Computed values

orthorhombic Hf₃Ir₅ (space group #55) by DFT-PBEsol → N(E) within ~0.4 eV of E_F 0.427 states/eV per atom
monoclinic Al₂AsSb (space group #8), substitutional Ge on the Sb site (site 2 of 3), 1 in 8 by HISS → N(E) within ~0.4 eV of E_F 0.238 states/eV per atom
orthorhombic Ga₅Al₃Sb₈ (space group #38), substitutional Pb on the Al site (site 2 of 2), 1 in 6 by DFT-r2SCAN → lattice parameter a 4.386 Å, lattice parameter b 17.54 Å, cell length c 12.39 Å, ⟨d_NN⟩ (dopant site, 4-fold coordination) 2.937 Å, ΔV_atom/V_atom 2.429 %
tetragonal TiNb₅W₂Co₄ (space group #139) by DFT-PBEsol → atomic volume 14.6 Å3/atom